DFT results

With MACE-MPA-0 (machine-learned potential), we obtain for a (10-10)-oriented Ti2Co3Ga surface in P-3m1, no. 164 (film 3.5 angstroms in thickness) an E_surf of 2.11 J m-2.
With r²SCAN+D3(BJ)-ATM, we obtain for a (110)-oriented PtAu4Ag4 surface in I4/mmm, no. 139 (film 12.1 angstroms in thickness) an E_surf of 1.22 J m-2.
With HSE06 hybrid DFT, we obtain for the (001) surface of Pt2AuAg8 in C2/m (18.3 Å film) (remark: doubtful: it includes the strain energy of another functional's geometry) an E_surf of 1.28 J m-2.
Calculations on a (100)-oriented Mn2Fe surface in C2/m, no. 12 (film 17.3 angstroms in thickness) with HSE06 hybrid DFT (remark: doubtful: it includes the strain energy of another functional's geometry) yield an E_surf of 3.35 J m-2.